DFT results

monoclinic Mg7In2(11-3) (C2/m) by RPBE (remark: on (11−3), next to Mg) → energy of H2O's fragments side by side in RPBE -1.17 eV
rock-salt titanium nitride(100) (Fm-3m) by RPBE (remark: on (100), O next to Ti, H to N) → energy of H2O's fragments side by side in RPBE -0.05 eV
tetragonal ZrNi2Rh(111) (P4/mmm) by RPBE (remark: on (111), O next to Zr, H to Ni and Rh) → energy of H2O's fragments side by side in RPBE -1.45 eV
orthorhombic ScTi3N4(201) (Cmmm) by RPBE (remark: on (201), O next to Sc, H to N) → energy of H2O's fragments side by side in RPBE -0.50 eV
tetragonal BaAu3Si(112) (I4mm) by RPBE (remark: on the Si side of (112), O next to Ba, H to Si) → energy of H2O's fragments side by side in RPBE -0.44 eV
orthorhombic Fe2Ni5Ga(110) (Fmmm) by RPBE (remark: on (110), O next to Fe and Ga, H to Fe and Ni) → energy of H2O's fragments side by side in RPBE -0.16 eV
tetragonal Mg2Rh4GaGe(112) (P4/mmm) by RPBE (remark: on (112), next to Mg and Rh) → energy of H2O's fragments side by side in RPBE -0.41 eV
Ni5Cu4 (I4/mmm), (301) surface by RPBE (remark: on (301), O next to Ni, H to Cu and Ni) → energy of H2O's fragments side by side in RPBE -0.24 eV
hexagonal CrCoAs(11-21) (P-62m) by RPBE (remark: on the CoAs side of (11−21), next to Co and Cr) → energy of H2O's fragments side by side in RPBE -1.65 eV